Calculated properties

TiMgO3 (space group C2/m, monoclinic) was studied in DFT (PBE), where its lattice constant a equals 12.94 Å, its lattice constant b equals 3.191 Å, its lattice constant c equals 5.851 Å, its density equals 3.374 g/cm³, its mean distance to the nearest neighbour equals 1.867 Å and its β of the conventional cell equals 101.8 °. In the lab, TiMgO3 (R-3) shows a density of 3.91 g/cm³ (single crystal, synthetic crystals, specific gravity).
Ge2SbGaTe5 (space group P3m1) (-1% biaxial strain in the (0001) plane) was studied in rev-vdW-DF2, where its lattice constant a equals 4.158 Å, its lattice constant c equals 16.86 Å, its density equals 6.411 g/cm³, its mean distance to the nearest neighbour equals 2.917 Å, its shortest distance from Te to its first shell of neighbours equals 2.773 Å and its longest distance from Te to its first shell of neighbours equals 3.175 Å.
Within DFT (r2SCAN), Sn2GeSi5 (space group Pm, monoclinic) (under biaxial strain of +3% in the (100) plane) is found to have a lattice constant a of 6.974 Å, a lattice constant b of 4.184 Å, a lattice constant c of 7.277 Å, a density of 3.758 g/cm³, a mean distance to the nearest neighbour of 2.460 Å and a shortest distance from Si to its first shell of neighbours of 2.385 Å.
Within DFT (PBE), Ta4ZrC5 (space group C2/m, monoclinic) (under biaxial strain of +2.4% in the (001) plane) is found to have a lattice constant a of 10.86 Å, a lattice constant b of 3.271 Å, a lattice constant c of 7.780 Å, a density of 12.16 g/cm³, a mean distance to the nearest neighbour of 2.240 Å and a shortest distance from Zr to its first shell of neighbours of 2.296 Å.
Mo2W (space group C2/m, monoclinic) (under biaxial strain of -1% in the (001) plane) was studied in DFT (PBEsol), where its lattice constant a equals 9.317 Å, its lattice constant b equals 4.395 Å, its lattice constant c equals 5.442 Å, its density equals 13.62 g/cm³, its mean distance to the nearest neighbour equals 2.689 Å and its shortest distance from W to its first shell of neighbours equals 2.688 Å.
alpha-AlLiO2 (-1% uniaxial deformation along [0001]) was studied in DFT (PBE), where its lattice constant a equals 2.827 Å, its lattice constant c equals 14.19 Å, its density equals 3.343 g/cm³, its mean distance to the nearest neighbour equals 1.973 Å, its shortest distance from Al to its first shell of neighbours equals 1.927 Å and its longest distance from Al to its first shell of neighbours equals 1.927 Å. Measurements on unstrained AlLiO2 (α, R-3m) find a = 2.8, c = 14.216 Å and a density of 3.41 g/cm³.
orthorhombic-II HfO2 (under biaxial strain of -1.5% in the (100) plane) was studied in DFT (r2SCAN), where its lattice constant a equals 5.582 Å, its lattice constant b equals 3.250 Å, its lattice constant c equals 6.342 Å, its density equals 12.15 g/cm³, its mean distance to the nearest neighbour equals 2.113 Å and its shortest distance from O to its first shell of neighbours equals 2.090 Å. Measurements on unstrained HfO2 (phase not stated) find a density of 10.2 g/cm³.
TaHf2C3 (space group C2/m, monoclinic) (C2/m-type order, 50% pairs of dissimilar atoms) was studied in DFT (r2SCAN), where its lattice constant a equals 16.79 Å, its lattice constant b equals 3.234 Å, its lattice constant c equals 5.594 Å, its density equals 13.31 g/cm³, its mean distance to the nearest neighbour equals 2.266 Å and its β of the conventional cell equals 109.4 °.
Within DFT (PBE), Sn3ZrS8 (space group R-3m, rhombohedral) (-0.8% uniaxial deformation along [0001]) is found to have a lattice constant a of 7.481 Å, a lattice constant c of 18.10 Å, a density of 3.996 g/cm³, a mean distance to the nearest neighbour of 2.598 Å, a shortest distance from S to its first shell of neighbours of 2.596 Å and a longest distance from S to its first shell of neighbours of 2.605 Å.
Within PBE+D3(BJ), NbWS3Te (space group P3m1, trigonal) (under biaxial strain of +2.4% in the (0001) plane) is found to have a lattice constant a of 3.307 Å, a lattice constant c of 12.55 Å, a density of 6.989 g/cm³, a mean distance to the nearest neighbour of 2.496 Å, a shortest distance from W to its first shell of neighbours of 2.442 Å and a longest distance from W to its first shell of neighbours of 2.444 Å.
TiCuAl2 (space group Imm2) (+3% uniaxial strain along [010]) was studied in DFT (PBE), where its lattice constant a equals 2.726 Å, its lattice constant b equals 9.135 Å, its lattice constant c equals 4.914 Å, its density equals 4.489 g/cm³, its mean distance to the nearest neighbour equals 2.668 Å and its shortest distance from Cu to its first shell of neighbours equals 2.649 Å.
A-type Lu2O3 (space group P-3m1) was studied in DFT (PBE), where its lattice constant a equals 3.564 Å, its lattice constant c equals 5.763 Å, its density equals 10.42 g/cm³, its mean distance to the nearest neighbour equals 2.217 Å, its shortest distance from Lu to its first shell of neighbours equals 2.143 Å and its longest distance from Lu to its first shell of neighbours equals 2.514 Å. Measurements on Lu2O3 (cubic, Ia-3) find a density of 9.41 g/cm³ (298 K).
Within DFT (PBE), Al2GaN2P (space group P21, monoclinic) (+1% uniaxial deformation along [100]) is found to have a lattice constant a of 5.914 Å, a lattice constant b of 5.463 Å, a lattice constant c of 5.863 Å, a density of 3.690 g/cm³, a mean distance to the nearest neighbour of 2.008 Å and a shortest distance from P to its first shell of neighbours of 2.341 Å.
Within DFT (r2SCAN), WTaN2 (space group Pmm2, orthorhombic) (under biaxial strain of +1.5% in the (001) plane) is found to have a lattice constant a of 2.924 Å, a lattice constant b of 8.830 Å, a lattice constant c of 4.970 Å, a density of 15.25 g/cm³, a mean distance to the nearest neighbour of 2.210 Å and a shortest distance from W to its first shell of neighbours of 2.205 Å.
VTiCl6 (space group P-31m, trigonal) (-1.6% uniaxial deformation along [0001]) was studied in PBE+D3(BJ), where its lattice constant a equals 6.153 Å, its lattice constant c equals 5.659 Å, its density equals 2.787 g/cm³, its mean distance to the nearest neighbour equals 2.374 Å, its shortest distance from Ti to its first shell of neighbours equals 2.373 Å and its longest distance from Ti to its first shell of neighbours equals 2.373 Å.
MoTiN2 (space group P63/mmc, hexagonal) (at a pressure of 4 GPa) was studied in DFT (PBEsol), where its lattice constant a equals 2.820 Å, its lattice constant c equals 11.05 Å, its density equals 7.504 g/cm³, its mean distance to the nearest neighbour equals 2.125 Å, its shortest distance from Mo to its first shell of neighbours equals 2.155 Å and its longest distance from Mo to its first shell of neighbours equals 2.155 Å.